Calculated properties

Compound; Space group; Method; Atomic volume [Å³ per atom]
Hf2V3Rh; R-3m; AM05; 15.7